Simulation summary

With r2SCAN+D4, we obtain for C14H10B2Cl4O4 in P-1 (remark: doubtful) a hole effective mass (harmonic mean over directions) of 3.622 m0.